DFT results

At the the RPA on a second structure type (on r²SCAN's orbitals) level, half-Heusler CoNbSb shows a relative energy of the ZrBeSi-type phase in the random-phase approximation of 178 meV per atom and an absolute value of ΔE$_{RPA}$ relative to the ZrBeSi structure type of 178 meV per atom.
At the the RPA on a second structure type (on r²SCAN's orbitals) level, half-Heusler titanium cobalt antimonide shows a relative energy of the ZrBeSi-type phase in the random-phase approximation of 360 meV per atom and an absolute value of ΔE$_{RPA}$ relative to the ZrBeSi structure type of 360 meV per atom.